{"compound": "intermetallic CoGa4Al", "space_group": "I4/mcm, No. 140", "method": "DFT (r2SCAN)", "intermediate principal plasma energy normalized to the largest": 0.84, "flat-surface solar absorptance [%]": 40, "visible light transmittance of a film 10 nm thick [%]": 10, "plasmonic quality factor −ε_1/ε_2 at 633 nm": 0.00, "633 nm reflectivity [%]": 62, "polarization-dependent reflectance difference (633 nm) [points]": 5}
{"compound": "intermetallic RbAu4Zn4", "space_group": "I4/m, No. 87", "method": "DFT (r2SCAN)", "intermediate principal plasma energy normalized to the largest": 0.62, "flat-surface solar absorptance [%]": 28, "visible light transmittance of a film 200 nm thick [%]": 0.00, "plasmonic quality factor −ε_1/ε_2 at 555 nm": 1.73, "555 nm reflectivity [%]": 66, "polarization-dependent reflectance difference (555 nm) [points]": 31}
{"compound": "barium iridium carbide (Ba4Ir3C5)", "space_group": "C2/m, No. 12", "method": "DFT (r2SCAN)", "intermediate principal plasma energy normalized to the largest": 0.68, "flat-surface solar absorptance [%]": 62, "visible light transmittance of a film 200 nm thick [%]": 0.00, "plasmonic quality factor −ε_1/ε_2 at 555 nm": 0.00, "555 nm reflectivity [%]": 34, "polarization-dependent reflectance difference (555 nm) [points]": 15}
{"compound": "yttrium palladium silicide (Y3Pd2Si3)", "space_group": "Cmcm, No. 63", "method": "DFT (r2SCAN)", "intermediate principal plasma energy normalized to the largest": 0.94, "flat-surface solar absorptance [%]": 51, "visible light transmittance of a film 10 nm thick [%]": 31, "plasmonic quality factor −ε_1/ε_2 at 633 nm": 0.00, "633 nm reflectivity [%]": 47, "polarization-dependent reflectance difference (633 nm) [points]": 4}
{"compound": "intermetallic K2Ag5In4", "space_group": "Fmmm, No. 69", "method": "DFT (r2SCAN)", "intermediate principal plasma energy normalized to the largest": 0.79, "flat-surface solar absorptance [%]": 37, "visible light transmittance of a film 10 nm thick [%]": 28, "plasmonic quality factor −ε_1/ε_2 at 633 nm": 0.53, "633 nm reflectivity [%]": 64, "polarization-dependent reflectance difference (633 nm) [points]": 16}
{"compound": "intermetallic Ti2Cu", "space_group": "I4/mmm, No. 139", "method": "DFT (r2SCAN)", "intermediate principal plasma energy normalized to the largest": 1, "flat-surface solar absorptance [%]": 40, "visible light transmittance of a film 10 nm thick [%]": 17, "plasmonic quality factor −ε_1/ε_2 at 350 nm": 0.00, "350 nm reflectivity [%]": 46, "polarization-dependent reflectance difference (350 nm) [points]": 11}
{"compound": "intermetallic Ag5Al3", "space_group": "C2/m, No. 12", "method": "DFT (r2SCAN)", "intermediate principal plasma energy normalized to the largest": 0.95, "flat-surface solar absorptance [%]": 26, "visible light transmittance of a film 10 nm thick [%]": 19, "plasmonic quality factor −ε_1/ε_2 at 633 nm": 0.66, "633 nm reflectivity [%]": 71, "polarization-dependent reflectance difference (633 nm) [points]": 5}
{"compound": "molybdenum nitride (Mo4N3)", "space_group": "Imm2, No. 44", "method": "DFT (r2SCAN)", "intermediate principal plasma energy normalized to the largest": 0.99, "flat-surface solar absorptance [%]": 41, "visible light transmittance of a film 200 nm thick [%]": 0.00, "plasmonic quality factor −ε_1/ε_2 at 555 nm": 0.00, "555 nm reflectivity [%]": 54, "polarization-dependent reflectance difference (555 nm) [points]": 11}
{"compound": "Hf11Ga10", "space_group": "I4/mmm", "method": "DFT (r2SCAN)", "intermediate principal plasma energy normalized to the largest": 0.79, "flat-surface solar absorptance [%]": 45, "visible light transmittance of a film 10 nm thick [%]": 22, "plasmonic quality factor −ε_1/ε_2 at 633 nm": 0.00, "633 nm reflectivity [%]": 55, "polarization-dependent reflectance difference (633 nm) [points]": 3}
{"compound": "intermetallic Mn2Ga5", "space_group": "P4/mbm, No. 127", "method": "DFT (r2SCAN)", "intermediate principal plasma energy normalized to the largest": 0.84, "flat-surface solar absorptance [%]": 38, "visible light transmittance of a film 10 nm thick [%]": 21, "plasmonic quality factor −ε_1/ε_2 at 633 nm": 0.22, "633 nm reflectivity [%]": 61, "polarization-dependent reflectance difference (633 nm) [points]": 13}
{"compound": "lithium palladium boride (Li2Pd3B)", "space_group": "P4_332, No. 212", "method": "DFT (r2SCAN)", "intermediate principal plasma energy normalized to the largest": 1, "flat-surface solar absorptance [%]": 39, "visible light transmittance of a film 10 nm thick [%]": 27, "plasmonic quality factor −ε_1/ε_2 at 633 nm": 0.116, "633 nm reflectivity [%]": 53, "polarization-dependent reflectance difference (633 nm) [points]": 0}
{"compound": "intermetallic LaNiCuSn2", "space_group": "P4/nmm, No. 129", "method": "DFT (r2SCAN)", "intermediate principal plasma energy normalized to the largest": 1, "flat-surface solar absorptance [%]": 46, "visible light transmittance of a film 10 nm thick [%]": 33, "plasmonic quality factor −ε_1/ε_2 at 633 nm": 0.00, "633 nm reflectivity [%]": 45, "polarization-dependent reflectance difference (633 nm) [points]": 4}
{"compound": "yttrium silicide (YSi3)", "space_group": "I4/mmm, No. 139", "method": "r2SCAN+rVV10", "intermediate principal plasma energy normalized to the largest": 1, "flat-surface solar absorptance [%]": 34, "visible light transmittance of a film 10 nm thick [%]": 14, "plasmonic quality factor −ε_1/ε_2 at 633 nm": 0.10, "633 nm reflectivity [%]": 63, "polarization-dependent reflectance difference (633 nm) [points]": 8}
{"compound": "HfSeI", "space_group": "P4_2/mmc, No. 131", "method": "DFT (r2SCAN)", "intermediate principal plasma energy normalized to the largest": 0.23, "flat-surface solar absorptance [%]": 65, "visible light transmittance of a film 10 nm thick [%]": 60, "plasmonic quality factor −ε_1/ε_2 at 633 nm": 0.00, "633 nm reflectivity [%]": 26, "polarization-dependent reflectance difference (633 nm) [points]": 4}
{"compound": "scandium gallium telluride (Sc4GaTe3)", "space_group": "P2/c, No. 13", "method": "r2SCAN+rVV10", "intermediate principal plasma energy normalized to the largest": 0.96, "flat-surface solar absorptance [%]": 58, "visible light transmittance of a film 10 nm thick [%]": 42, "plasmonic quality factor −ε_1/ε_2 at 633 nm": 0.00, "633 nm reflectivity [%]": 39, "polarization-dependent reflectance difference (633 nm) [points]": 5}
{"compound": "intermetallic Ru3Sn7", "space_group": "Im-3m, No. 229", "method": "DFT (r2SCAN)", "intermediate principal plasma energy normalized to the largest": 1, "flat-surface solar absorptance [%]": 49, "visible light transmittance of a film 200 nm thick [%]": 0.00, "plasmonic quality factor −ε_1/ε_2 at 555 nm": 0.00, "555 nm reflectivity [%]": 46, "polarization-dependent reflectance difference (555 nm) [points]": 0}